Computed values

crystal	space group	system	method	energy of cohesion [eV atom⁻¹]	experimental value
rock-salt NaF	Fm-3m	-	r2SCAN+rVV10	3.99	cohesive energy 3.96 eV per atom (NaCl type)
C15 ZrCo2	Fd-3m	-	r2SCAN+rVV10	5.54	-
β-strontium cyanamide	-	-	r²SCAN	5.73	-
BaMnF4	Cmc21	-	r2SCAN+rVV10	5.12	-
B2 RhGa	-	-	r²SCAN	4.87	-
thallium cadmium tin selenide Tl$_{2}$CdSnSe$_{4}$	I-42m, #121	-	r²SCAN	2.90	-
K	Im-3m	-	r²SCAN	0.85	cohesive energy 0.941 eV per atom (0 K)
antifluorite potassium selenide	Fm-3m, #225	-	r2SCAN+rVV10	2.81	cohesive energy 2.7 eV per atom (heats of formation)
demicheleite-(I) (BiSI)	Pnma	-	r²SCAN	2.63	-
TlTiO(PO4)	Pna21	-	r2SCAN+rVV10	5.74	-
sodium lutetium sulfide	R-3m, #166	-	r2SCAN+rVV10	5.09	-
Na3VB6O13	P212121	-	r²SCAN	6.11	-
rubidium carbonate	P2$_{1}$/c, #14	-	r2SCAN+rVV10	4.92	-
cesium germanium iodide	R3m, #160	-	r²SCAN	2.60	-
wurtzite cadmium selenide	P6$_{3}$mc, #186	-	r2SCAN+rVV10	2.74	cohesive energy 484 kJ/mol (heats of formation)
chalcopyrite zinc tin arsenide	-	-	r²SCAN	2.88	-
La$_{3}$CuGeSe$_{7}$	P6$_{3}$, #173	-	r²SCAN	4.74	-
B2 ScAl	Pm-3m, #221	-	r2SCAN+rVV10	4.46	-
spinel cadmium indium sulfide	-	-	r2SCAN+rVV10	3.52	-
Bi$_{2}$Ge$_{3}$O$_{9}$	P6$_{3}$/m, #176	-	r²SCAN	4.59	-
antifluorite magnesium plumbide	-	at the r2SCAN geometry	RPA	2.09	-
tongbaite (chrome carbide)	-	-	r²SCAN	5.14	cohesive energy 5.67 eV per atom (orthorhombic, atomization energy from thermochemical data at 298 K)
alpha-MnS	Fm-3m	-	r²SCAN	4.17	cohesive energy 182.6 kcal/mol (NaCl type)
ytterbium hexaboride	Pm-3m, #221	-	r²SCAN	6.07	-
marshite (copper(I) iodide)	-	-	r2SCAN+rVV10	2.96	cohesive energy 2.65 eV per atom
orthorhombic osmium diboride	Pmmn, #59	-	r2SCAN+rVV10	7.29	-
spinel iron chromite	-	-	r2SCAN+rVV10	5.58	-
lithium tin arsenide LiSn$_{2}$As$_{2}$	R-3m, #166	-	r2SCAN+rVV10	3.24	-
β-potassium chromate	-	-	r2SCAN+rVV10	4.61	-
platinum boride Pt$_{2}$B	P6$_{3}$/mmc, #194	-	r2SCAN+rVV10	6.37	-
molybdenum tribromide	Pmmn, #59	-	r2SCAN+rVV10	3.38	-
cobalt carbonate	R-3c, #167	using the r2SCAN+U-optimized structure	RPA	5.14	-